DFT results

crystal	symmetry	theory	result
Cu6GaO8Br	Fm-3m	HSE06	computed minimum direct energy gap 0.59 eV
Zr2NbC3	Pnma, #62	r²SCAN	plasma energy 4.47 eV; square root of the mean-square Fermi velocity 6.19 ×10⁵ m/s; product of resistivity and mean free path 15.8 ×10⁻¹⁶ Ω m²; plasma frequency along the direction where it is lowest 4.21 eV; Drude plasma energy (maximum over directions) 4.75 eV; resistivity × MFP along the best axis 14.0 ×10⁻¹⁶ Ω m²